{"compound": "CoSiN2", "space_group": "Pna21", "method": "DFT-HSE06", "calculated band gap [eV]": 3.64}